DFT results

r²SCAN+U shifted to the HSE06 gap run on BiMn₂ScO₆ (R3) finished: refractive index at 589 nm (across c) = 2.72, refractive index at 589 nm (along c) = 3.74
r²SCAN+rVV10 run on RbLuZnS₃ (Cmcm) finished: quadrupole coupling size (Lu) = 820 MHz, highest NQR line (Lu) = 174 MHz, field gradient Vzz (Zn) = -4.39 ×10²¹ V/m², field gradient's asymmetry (Zn) = 0.15, quadrupole coupling size (Zn) = 13.0 MHz, highest NQR line (Zn) = 3.87 MHz
r²SCAN+U run on Co₃(AsO₄)₂ (P2₁/c) finished: electron density of states mass = 0.39 m_e, effective density of conduction states at 300 K = 6.2e+18 per cm³, distance to the next conduction band of its spin = 0.54 eV, hole mass = 21 m_e, hole density of states mass = 13 m_e, effective density of valence states at 300 K = 1.1e+21 per cm³
HSE run on Ni₇(PO₄)₆ (P1̄) finished: calculated band gap = 0.0 eV
r²SCAN run on EuPdGe (P2₁/c) finished: largest spin moment within a sphere = 6.77 μB, best other order less best altermagnet = -4.0 meV per magnetic atom
r²SCAN+rVV10 run on C17H11ClO2 (P21) finished: energy above hull = 255 meV/atom, cohesive energy = 5.35 eV/atom, density = 1.47 g/cm³
r²SCAN run on Sr₂PdZn₃Sn₄ (P4̄m2) finished: states at the Fermi level = 0.35 per eV per atom
r²SCAN+rVV10 run on PrAl3Br12 (P3121) finished: shear modulus = 4.8 GPa, Young's modulus = 12.4 GPa, Poisson ratio = 0.29, density = 3.49 g/cm³, hydrostatic bulk modulus = 9.6 GPa, universal anisotropy index = 0.42